| Crystal | Space group | Theory | Calculated band gap [eV] |
|---|---|---|---|
| monoclinic RbAs3O8 | C2/c, no. 15 | HSE06 | 4.68 |